Computed values

[the study of a defect (r2SCAN, against HSE06's band edges)] Be₂GeSiN₄ [#82], Pd_Ge: formation energy of the defect with the Fermi level at mid-gap, under growth conditions that favour it = 6.65 eV
[hybrid DFT (HSE06)] Rb₃SrNb₄(PO₄)₈ [#12] (remark: the magnetic order is undecided): maximum local magnetic moment = 0.13 Bohr magnetons, μ0M = 0.02 T
[DFT (r2SCAN)] Mg₂Ag₆In [#139]: bulk modulus B = 81 GPa
[an estimate of Ce³⁺'s light (r2SCAN+U ΔSCF and a learned potential's force constants)] K₃GdI₆ [#5]: estimated Ce³⁺ Stokes shift = 0.08 eV, estimated FWHM of each of the two Ce³⁺ emission bands at 300 K = 111 meV
[DFT (r2SCAN)] Ca₅Pd₂Sb [#140], (001) facet: NH₃ adsorption energy (r2SCAN) = -1.04 eV
[DFT (r2SCAN)] NaCu₃Sb₂ [#12]: E_f = -0.12 eV per atom
[r2SCAN+rVV10] Rb₃Au₃Sb₂ [#166]: bulk modulus B = 22 GPa
[DFT (r2SCAN)] Hf(CN₂)₂ (hafnium carbodiimide) [#60]: E_f = -0.63 eV per atom
[DFT (r2SCAN)] KTl₃Se₂ [#12], (101) facet: γ_surf = 0.14 J m-2
[DFT (r2SCAN)] KLaSiSe₄ [#4]: volume per atom = 29.8 A^3/atom
[hybrid DFT (HSE06)] CdZn₂O₃ [#9]: theoretical direct band gap = 1.73 eV, theoretical band gap including spin-orbit coupling = 1.72 eV, theoretical density = 6.09 g/cm3, E_compound − E_competing phases = 31 meV per atom
[DFT (r2SCAN)] Zr₄O₅N₂ [#108], (110) facet: γ_surf = 1.61 J m-2
[r2SCAN+rVV10] NbSeBr₃ [#13]: E_f = -0.99 eV per atom
[DFT (r2SCAN)] HfVSi [#62], Hᵢ: M_tot(host cell + one H atom) − M_tot(host cell) = 0.00 Bohr magnetons
[a learned potential, harmonic, on a structure that the potential relaxed and DFT didn't] Ag₃PTe₄ [#31]: frequency of the softest zone-centre optic mode with a machine-learning interatomic potential (negative when imaginary) = 17 1/cm, MLIP highest zone-center phonon frequency without the non-analytical correction = 365 1/cm, lowest vibrational wavenumber among modes that double the unit cell (machine-learned force field, negative when imaginary) = -6 1/cm, MLIP maximum phonon frequency = 366 1/cm
[r2SCAN+rVV10] Rb₃OCl [#62]: net magnetization = 0.00 μB per atom
[DFT (r2SCAN)] Mn8Ni9Al18Sb [C2/m], (111) surface: work function = 4.38 eV
[DFT (r2SCAN)] Fe₅GeB₂ [#140]: shear elastic modulus = 114 GPa, modulus of elasticity = 287 GPa
[HSE06+D3] kochkarite (PbBi4Te7) [P-3m1]: E_f = -0.29 eV per atom; vs measured: formation enthalpy -253 kJ/mol (298 K)
[DFT (r2SCAN)] Lu₁₅InV₁₆O₆₄ [#119]: E_f = -3.18 eV per atom
[r2SCAN+U] MoP₂O₇ [#5]: bulk modulus B = 128 GPa
[DFT (r2SCAN)] FeB₂O₄ [#60], (101) facet: E_vac − E_VBM = 4.21 eV
[DFT (r2SCAN)] V₅Si [#65] (remark: the magnetic order is undecided): maximum local magnetic moment = 0.51 Bohr magnetons, μ0M = 0.00 T, spin polarization ratio at the Fermi energy (absolute value) = 0.00 %, lowest energy among non-FM spin configurations, referenced to FM = -2 meV per magnetic atom
[r2SCANh] CuGa₃As₂Se₂ [#115]: net magnetization = 0.00 μB per atom